First-principles data

According to rev-vdW-DF2//r2SCAN+rVV10, the reaction C4H9S* → C4H8 + SH* at a full inhibitor layer of butanethiol (bound by BuSH + OH* → C4H9S* + H2O; 4.1 per nm²) on a-MoO₃ surface (4.1 OH nm⁻²) representing the native oxide of molybdenum (slab cell with a surface area of 1.46 nm²) (remark: r2SCAN+rVV10 missed its lab check on layers' densities and losses; may be too low, as electrons probably enter the slab's coarsely sampled conduction band; one patch of a glass that a learned potential made) has a reaction energy with products adsorbed of 0.99 eV, an energy of reaction to the separated products of 1.57 eV and a desorption energy of the gaseous by-product of 0.58 eV.
At the r2SCAN+rVV10//rev-vdW-DF2 level, the reaction CCN* → C2* + N* on Al-terminated θ-CuAl2(001) (remark: not checked against measurements) shows a reaction energy with each species adsorbed separately of -0.10 eV.
At the rev-vdW-DF2 level, the reaction Ir(hfac)* + O* → Ir(CF3C(O)CC(CF3)O)* + OH* on Ir(111) (hfac: hexafluoroacetylacetonate) (remark: this method puts whole depositions too far uphill) shows a reaction energy with each species adsorbed separately of 0.25 eV.
At the ωB97M-V//r2SCAN+rVV10 level, the reaction 2 As (top layer) → As2(g) + a dimer vacancy (desorption of a group V dimer) at the two atoms of one dimer (bare As and bare As) on clean GaAs(001)-β2(2×4) (the dimer is a top one, 2.55 nm² cell) (remark: not checked against measurements; for the first to leave a perfect terrace) shows a reaction energy ΔEr to the isolated products of 3.50 eV.
According to RPBE//r2SCAN+rVV10, the etch step (*O)2(*SiH)SiH + H(g) → (*O)(*SiH)SiH• + *OH (H• breaking the Si-O back bond, from the O side; O inserted in two of its back bonds) on silicon (100) surface in the 2×1 reconstruction with one hydrogen atom at each end of every dimer (1.18 nm² slab model) (remark: not checked against measurements) has a ΔE (separated reactants → product) of -0.14 eV.
According to RPBE//rev-vdW-DF2, the reaction CHCCHCO* → CCCHCO* + H* on Co(0001) (remark: not checked against measurements) has a reaction energy with each species adsorbed separately of 0.40 eV.
According to r2SCAN+rVV10//rev-vdW-DF2, the reaction Al(CH3CH(CH2)CH3)2* + TiCpCl3* → Al(CH3CH(CH2)CH3)2Cl* + TiCpCl2* on Al-terminated γ-TiAl(110) (remark: this method puts whole depositions too far uphill; the energy of spin polarization is rev-vdW-DF2's; the slab's lower magnetic state isn't used) has a reaction energy with each species adsorbed separately of -1.11 eV.
At the optB88-vdW//r2SCAN+rVV10 level, the reaction Ru(C6H6)(chd·H)* + H2 → RuH(C6H6)* + chd·H2 on methylated amorphous SiO2 (a model of SiOCH), with 2.8 Si-CH3 and 1.4 OH per nm², carrying the product of O-H* + Ru(C6H6)(chd) → O-Ru(C6H6)(chd·H)* (slab cell with a surface area of 1.45 nm²) (remark: not checked against measurements; one patch of a glass that a learned potential made; the slab may have a lower form) shows an energy change of reaction from isolated reactants to adsorbed products of -0.48 eV, a ΔEr for non-interacting reactants going to non-interacting products of 1.00 eV, a ΔE_rxn (separated reactants → separated products, surface annealed) of 0.77 eV and a desorption energy of the gaseous by-product of 1.48 eV.
According to RPBE//rev-vdW-DF2, H atom transfer from adsorbed CHNH to the Si-terminated TaSi₂(101̄2) surface, leaving CNH* (remark: not checked against measurements) has a reaction energy with each species adsorbed separately of 0.11 eV.
At the rev-vdW-DF2 level, the elementary step CH₃NC* → CH₂NC* + H* at the Al/Co-terminated (110) surface of CoAl (remark: not checked against measurements) shows a reaction energy with each species adsorbed separately of 0.14 eV.
According to rev-vdW-DF2 on r2SCAN+rVV10 geometries, the reaction Si-CH3 + HCl → Si-Cl + CH4 of one molecule with one Si-CH3 bond in a-SiCN:H (39 at.% H, Si₃₆N₂₂C₂₈H₅₄) (for cleavage of one typical Si–C bond of length 1.87 Å, Si center bound to 4 C, departing C bound to 3 H and 1 Si, angles at C of 111°, 111° and 112° to the bond) (remark: the same calculation in r2SCAN+rVV10 missed its lab check on reaction energies; the glass is a bond-switching model) has an overall reaction energy from the separated molecule and glass to the reacted glass and gaseous by-product (negative if exothermic) of -1.27 eV.
According to optB88-vdW//r2SCAN+rVV10, the reaction [C6H5S]* + Ru(tmm)(CO)3 → [C6H5S]Ru(tmm)(CO)2* + CO (Ru(tmm)(CO)3 = tricarbonyl(trimethylenemethane)ruthenium) at a full inhibitor layer of benzenethiol (bound by PhSH → C6H5S* + ½ H2; 2.8 per nm²) on bare (100) face of TiN (slab cell with a surface area of 1.78 nm²) (remark: not checked against measurements) has an energy change of reaction from isolated reactants to adsorbed products of -0.12 eV.
At the r2SCAN+rVV10//rev-vdW-DF2 level, the ligand dissociation step Mo(cyclo[CCHCHCHCH])(ad) → cyclo[CCHCHCHCH](ad) + Mo(ad) on the Si-terminated (110) facet of Mo₃Si (remark: this method puts whole depositions too far uphill) shows a reaction energy with each species adsorbed separately of 1.78 eV.
According to optB88-vdW//r2SCAN+rVV10, the reaction Hf(NEtMe)4 → C12H31HfN4* + H* (by C-H scission; Hf(NEtMe)4 = tetrakis(ethylmethylamido)hafnium) at a full inhibitor layer of butanethiol (bound by BuSH → C4H9S* + ½ H2; 6.1 per nm²), less one molecule per cell, on clean Cu(111) (slab cell with a surface area of 1.48 nm²) (remark: not checked against measurements; a surface atom is drawn up, over an unknown barrier) has an energy change of reaction from isolated reactants to adsorbed products of 0.98 eV.
According to r2SCAN+rVV10, the reaction Ru(dmbd)(CO)3 → RuC9H10O3(NH2)* (in which the surface's Si-N bond parts, with what it took from the surface in brackets; Ru(dmbd)(CO)3 = tricarbonyl(2,3-dimethylbutadiene)ruthenium) at a full inhibitor layer of acetic acid (bound by AcOH + NH2* → C2H3O2* + NH3; 4.3 per nm²), less one molecule per cell, on amorphous Si₃N₄, surface groups: 4.3 NH₂/nm² + 4.3 NH/nm² (slab cell with a surface area of 1.16 nm²) (remark: not checked against measurements; its edge-sharing tetrahedra may be unusually reactive; one patch of a glass that a learned potential made; the slab has a lower form) has an energy change of reaction from isolated reactants to adsorbed products of -0.67 eV.
According to r2SCAN+rVV10, the reaction Si-F + H2O → Si-OH + HF of one molecule with one Si-F bond in fluorinated silica glass (SiOF) at 7 at.% F (simulated as Si₃₆F₈O₆₈) (single 1.58 Å bond chosen as typical, d(Si–F) = 1.58 Å and d(Si–O) = 1.60, 1.62, 1.62 Å at the attacked Si, leaving F coordinated to 1 Si) (remark: this method missed its lab check on reaction energies; the glass is a bond-switching model) has an overall reaction energy from the separated molecule and glass to the reacted glass and gaseous by-product (negative if exothermic) of 0.33 eV.
At the r2SCAN+rVV10//rev-vdW-DF2 level, the reaction cyclo[C(CH2CH3)CH2CH2CH2CH2CH]* → cyclo[C(CH2CH3)CH2CH2CH2CHCH]* + H* on Ru(10-15) (remark: not checked against measurements) shows a reaction energy with each species adsorbed separately of -0.71 eV.
According to rev-vdW-DF2, the reaction NH3* + Cl* → NH2* + HCl* on Mo(110) precovered with 8.9 Cl per nm² (1.12 nm² cell) (remark: not checked against measurements; the layer rearranges into a higher form than its reference, and a lower one may exist) has a reaction energy with each species adsorbed separately of 0.65 eV.
According to PBE0-D3(BJ) on r2SCAN+rVV10 geometries, the reaction Si-Si + H2O → Si-OH + H-Si of one molecule with one Si-Si bond in amorphous hydrogenated silicon with 10 at.% hydrogen content (simulated as H₁₂Si₁₀₈) (at one 2.43 Å bond picked for a low transition state and for a low product, with the attacked Si bonded to 4 Si, and the leaving Si to 4 Si at angles of 62°, 91° and 119° to the bond) (remark: the same calculation in r2SCAN+rVV10 missed its lab check on reaction energies; a learned potential made the glass; some cells of the glass have a lower form) has an overall reaction energy from the free gas molecule and guest-free glass to the product (negative if downhill) of -1.86 eV.
According to r2SCAN+rVV10//rev-vdW-DF2, the surface reaction PO(ads) → O(ads) + P(ads) on Al-terminated Al₃Ti(110) (remark: not checked against measurements) has a reaction energy with each species adsorbed separately of -1.80 eV.
According to rev-vdW-DF2, Cl loss from adsorbed MoONCl to give MoON* and Cl* on β-Mo₂N(001) with Mo/N termination (remark: this method puts whole depositions too far uphill) has a reaction energy with each species adsorbed separately of 0.33 eV.
According to ωB97M-V//r2SCAN+rVV10, the reaction GaMe3 → GaMe2* + Me* (GaMe3 = trimethylgallium) on a-HfO₂ slab with 6.7 surface OH per nm² (slab cell with a surface area of 1.19 nm²) (remark: not checked against measurements; one patch of a glass that a learned potential made) has an energy change of reaction from isolated reactants to adsorbed products of -0.87 eV.
According to rev-vdW-DF2, the decomposition of surface-bound CH₃ to surface-bound CH₂ and hydrogen adatom on W(110) (remark: not checked against measurements) has a reaction energy with each species adsorbed separately of -0.43 eV.
According to rev-vdW-DF2//r2SCAN+rVV10, the reaction Sn (adatom) + Si (top layer) → Sn (top layer) + Si (adatom) (an adatom's exchange into the top layer) on bare Si(001)-2×1 surface (lateral cell area of 2.36 nm²) (remark: not checked against measurements; a bare dimer is flat rather than buckled in some state) has a reaction energy of 0.23 eV.
At the RPBE//rev-vdW-DF2 level, the reaction SiCl2OCH3* → SiClOCH3* + Cl* on Si-terminated NbSi2(10-12) (remark: not checked against measurements) shows a reaction energy with each species adsorbed separately of 0.08 eV.
At the rev-vdW-DF2 on r2SCAN+rVV10 geometries level, the reaction Ta-N + HF → Ta-F + H-N of one molecule with one Ta-N bond in a-Ta₃N₅ (at one 1.91 Å bond selected for low product energy, attacked Ta coordinated by 4 N, leaving N by 3 Ta, Ta–N–Ta angles of 109° and 133° to the breaking bond) (remark: the same calculation in r2SCAN+rVV10 missed its lab check on reaction energies; a learned potential made the glass; other bonds change too; the search is unsure in glasses with a metal; the molecule splits at another bond first; the attacked bond doesn't fully break) shows an overall reaction energy from the free gas molecule and guest-free glass to the product (negative if downhill) of -1.64 eV.
According to ωB97M-V//r2SCAN+rVV10, the etch step (*Si)SiF3 → *SiF + SiF2(g) (SiF2 leaving; once the site has reacted with 2 F2) on Si0.5Ge0.5(100)-(2×1), with one F on each dimer atom (at a site where one Si atom starts bonded to F at 1.56, F at 1.59, F at 1.60, Si at 2.34 Å, 1.22 nm² cell) (remark: r2SCAN+rVV10 missed its lab check on desorption; one random arrangement of the alloy) has an overall reaction energy to the desorbed products of 2.32 eV.
At the HSE06-D3(BJ)//r2SCAN+rVV10 level, the reaction O-H* + IiPr → O* and (IiPr·H)* (IiPr = 1,3-diisopropylimidazol-2-ylidene) on amorphous Al2O3 with 7.2 OH per nm² (2.22 nm² cell) (remark: not checked against measurements; one patch of a glass that a learned potential made; the path is probably at a poor site; the slab has a lower form) shows an energy change of reaction from isolated reactants to adsorbed products of -1.92 eV.
At the r2SCAN+rVV10//rev-vdW-DF2 level, the decomposition of surface-bound CH₄ to surface-bound CH₃ and hydrogen adatom on Ni(111) (remark: not checked against measurements) shows a reaction energy with each species adsorbed separately of -0.25 eV.
At the optB88-vdW//rev-vdW-DF2 level, the surface reaction cyclo[CH₂CH₂CHCHCH](ads) → CpH(ads) + H(ads) on Rh(111) (remark: not checked against measurements) shows a reaction energy with each species adsorbed separately of -0.33 eV.
At the RPBE//rev-vdW-DF2 level, the reaction cyclo[CCCHCHCH]* → CCHCHCHC* on Al/Sc-terminated Al3Sc(111) (remark: not checked against measurements) shows a reaction energy with each species adsorbed separately of 0.66 eV.
At the r2SCAN+rVV10//rev-vdW-DF2 level, the dissociation of adsorbed SiH₃SiH₂ into adsorbed SiH₃ and SiH₂ on the Si-terminated Mo₅Si₃(110) surface (remark: not checked against measurements) shows a reaction energy with each species adsorbed separately of -0.70 eV.